DFT results

sapphire (Al₂O₃), C dopant on an O site neighboring a H interstitial (C_O–Hᵢ), charge 0, C1 symmetry, local vibrational mode: the 2nd highest of 2, a bend or wag of H across its bond to C; r²SCAN; harmonic vibrational frequency 1187 cm⁻¹
TiF₄ + SiH₂Cl₂ → TiClF₃ + SiH₂ClF (gas-phase ligand exchange); ωB97X-D3(BJ); internuclear separation of the reacting Ti–F bond in the first reactant 1.74 Å; Mayer bond order in reactant 1 of the Ti–F bond involved in the reaction 0.98; Hirshfeld charge of Ti in the first reactant 0.84 e; internuclear distance of the reacting Si–Cl bond in the second reactant 2.04 Å; MBO(Si–Cl) for the reacting bond in the second reactant 1.18; net atomic charge of Si in the second reactant from Hirshfeld analysis 0.35 e
dissociative electron attachment to gas-phase RuBr producing Ru⁻ and Br; r2SCAN-D4//ωB97X-D3(BJ) (remark: not checked against measurements; an atom's spin-orbit lowering may be too small); thermochemical threshold E_th(0 K) 2.47 eV
SiH₃OH* dissociation into SiH₃* and OH* on Mo(110); harmonic transition-state theory on RPBE//rev-vdW-DF2 (remark: it probably has a faster way to split); log₁₀ of the forward rate constant k_f (s⁻¹) at 200 °C 5.1; log₁₀ of the forward rate constant k_f (s⁻¹) at 300 °C 6.4; log₁₀ of the forward rate constant k_f (s⁻¹) at 400 °C 7.3; lg(k_rev/s⁻¹) at 300 °C, site-normalised, unit coverages 5.9; reactive sticking coefficient at 300 °C (log10) 0.0
m-phase HfO₂(010) film between TiN(001) contacts, Hf atom (bonded to 3 O at 1.92 to 2.04 Å and 1 N at 1.95 Å; bonded to the added N; 3.0 Å into the monoclinic HfO2(010) from the electrode's outer plane) at N on O's site (2.1 Å into the monoclinic HfO2(010) from the electrode's outer plane) in a stack; LAK ΔSCF on r2SCAN geometries (remark: atoms' shifts narrowly missed their lab check; one small model of the interface; the stack has a lower, rebuilt form; includes a wider rearrangement of the stack; atoms move off their sites; a final state screened by an electron from the metal, up to 1 eV under the poorly screened one; the oxide's binding energies are probably too high); Hf 4f core-level shift relative to the free HfF₄ molecule (solid BE from E_F, molecular BE from E_vac) -8.77 eV
Hf(NMe2)4 adsorbed on bare Si0.5Ge0.5(100), with buckled dimers (p(2×2)), coverage 0.82 per nm², intact; r2SCAN+rVV10 (remark: one random arrangement of the alloy; a bond of the surface opens); minimum Hf-Ge distance between adsorbate Hf and surface Ge 2.98 Å; minimum N-Si distance between adsorbate N and surface Si 1.85 Å; largest-magnitude change in Hf-N bond length on adsorption (signed) 0.327 Å; largest-magnitude change in C-N bond length on adsorption (signed) 0.037 Å; largest-magnitude change in C-H bond length on adsorption (signed) -0.012 Å
gaseous SiCl2(OMe), name: dichloro(methoxo)silicon; ωB97M-V//ωB97X-D3(BJ); Si 3p contribution to the orbital occupied by the extra electron at the optimized anion geometry 33 %; Si 3s contribution to the orbital occupied by the extra electron at the optimized anion geometry 33 %; Cl 3p contribution to the orbital occupied by the extra electron at the optimized anion geometry 27 %; rms radius of the added electron's orbital at the anion equilibrium geometry 1.9 Å
rutile MgF2 (P42/mnm), Sb on Mg's site; r²SCAN; r_min(Sb–F), charge state q = -1 2.21 Å; displacement of Sb from the lattice site in charge state -1 0.03 Å; r_min(Sb–F), charge state q = -2 2.13 Å; displacement of Sb from the lattice site in charge state -2 0.96 Å; r_min(Sb–F), charge state q = -3 2.18 Å; displacement of Sb from the lattice site in charge state -3 1.06 Å
gas-phase dissociative ionization e⁻ + SeMe(NHMe) → SeMe + NHMe⁺ (rearranged) + 2 e⁻; PBE0-D3(BJ)//ωB97X-D3(BJ) (remark: not checked against measurements); thermochemical threshold E_th(0 K) 8.25 eV
a-In-Ga-O with an In:Ga atomic ratio of 3:1; G₀W₀@r2SCAN (remark: a learned potential made the glass; larger cells give narrower gaps); calculated band gap with tail states 2.54 eV
low quartz (SiO₂), P dopant on a Si site neighboring a Si vacancy defect (P_Si–Vac_Si), charge -3, atom: P with 4 O at 1.46 to 1.60 Å, part of the defect; r2SCAN ΔSCF (remark: such values missed their lab check, which had only other elements); final-state contribution to the P 2p core-level shift relative to P on the Si site in charge state +1 -0.02 eV
a 5-layer stack of MoS2 in AbA BcB CbC BaB AbA stacking, sites lettered from the bottom, anions in capitals; rev-vdW-DF2 (remark: not checked against measurements); lattice constant a (taken from the isolated layer and kept fixed) 3.163 Å; layer-layer binding energy per vdW interface 22.72 meV/Å²; electrostatic potential of the top vacuum region relative to the bottom one -126.3 mV; out-of-plane polarization P_2D (positive upward) -1.118 pC/m
gas-phase reaction Lu(NMe2)3 → Lu(NMe2)2 + NMe2; PBE0-D3(BJ) (remark: not checked against measurements); bond dissociation enthalpy at 298 K 318.2 kJ/mol; ΔS_rxn at 298 K and 1 bar 186 J/(mol K)
reaction Sc(Me-amd)(Cp)* → Sc(Cp)* + Me-amd* on Al/Sc-terminated Al3Sc(111), Me-amd: N,N'-dimethylacetamidinate; optB88-vdW//rev-vdW-DF2 (remark: this method puts whole depositions too far uphill); reaction energy relative to isolated adsorbed species, without coadsorbate interactions 0.62 eV
gas-phase reaction HfI4 + SiH3OH → Hf(OSiH3)I3 + HI, second reactant: a molecular model of a lone silanol, in its smallest model; surface modeled: silica; PBE0-D3(BJ)//ωB97X-D3(BJ) (remark: not checked against measurements); H(products) − H(reactants) at 298 K -24.9 kJ/mol
the gas-phase dissociative ionization e⁻ + BMe2(NSi2H6) → BMe2⁺ + NSi2H6 + 2 e⁻; r2SCAN-D4//ωB97X-D3(BJ) (remark: not checked against measurements); thermochemical threshold E_th(0 K) 11.48 eV
gaseous C6H9O (SMILES O=C1[CH]CCCC1); ωB97M-V//ωB97X-D3(BJ) (remark: not checked against measurements); adiabatic electron affinity 1.46 eV
interstitial O in amorphous In-Ga-Zn oxide (In:Ga:Zn = 3:1:1), at a site where it rests at charge 0 as a peroxide ion, with O bonded to In at 2.19 Å, In at 2.24 Å, and O bonded to Zn at 2.05 Å, In at 2.21 Å, In at 2.22 Å; r²SCAN (remark: a learned potential made the glass; not checked against measurements, and a related check on crystals missed; a single hole may be bound too weakly; one site in one model); defect correlation energy U_eff -0.02 eV
Zr(NEtMe)4 adsorbed on bare β-Ga2O3(010), coverage 0.49 per nm², intact; r2SCAN+rVV10 (remark: partly dissociated, with a bond stretched by over 18%; the surface is metastable, as it has a lower form; a bond of the surface opens); deformation energy of the surface 2.81 eV; adsorbate distortion energy 4.62 eV; interaction term of the adsorption energy, with adsorbate and surface in their deformed geometries -13.29 eV; E_ads,nl (nonlocal dispersion part of the adsorption energy) -1.27 eV
bismuth-doped HfO₂ in the polar Pca2_1 phase, Bi on 12.5% of cation sites with compensating V_O on 3.12% of O sites, zero stress, one Hf₂₈Bi₄O₆₂ SQS supercell, coherent switching path through the t-phase; r²SCAN (remark: not checked against measurements); barrier height for polarization switching 72.3 meV per formula unit; energy difference between the reversed and initial states at fixed dopant positions 35.1 meV per formula unit; c-axis spontaneous polarization, half the polarization change on switching 38.6 μC cm⁻²
Zr adatom on a freestanding 1T-phase ZrSe₂ monolayer; r2SCAN+rVV10 (remark: depends on the cell's size; not checked against measurements); E_f (q = 0) vs. hcp Zr 0.68 eV; ΔE_f, neutral charge state, Zr-rich conditions 0.68 eV; ΔE_f, neutral charge state, Se-rich conditions 5.17 eV
HfCp(NMe2)3 adsorbed on Ir(111), with a quarter layer of O in fcc hollows (2×2), associative (non-dissociative) adsorption at 0.98 nm⁻²; r2SCAN+rVV10; total Bader charge summed over the adsorbate atoms, net of nuclear charge 0.80 e; work function shift upon adsorption -1.67 eV
Si(100)-(2×1) surface with every surface dimer terminated by one H per atom, etch step F2(g) → F (on a further Si and a further Si) + F (on a further Si), with the surface's Si-Si parted (the first reaction of F2 near the Si-Ge back bond of (*Ge)(*Si)(*SiH)SiH; Ge in place of one of the site's Si neighbours), 1.18 nm² surface cell; ωB97M-V//r2SCAN+rVV10 (remark: not checked against measurements); product energy with respect to the separated reactants -5.76 eV
isolated system of one neutral helium atom and one neutral hafnium atom, lowest-energy state found, μ > 0 for Hf(δ+) polarity; scalar-relativistic r2SCAN; μ(R = 0.8 Å) 1.43 D; μ(R = 0.9 Å) 1.31 D; μ(R = 1 Å) 1.04 D; μ(R = 1.1 Å) 0.70 D; μ(R = 1.2 Å) 0.33 D; μ(R = 1.3 Å) -0.03 D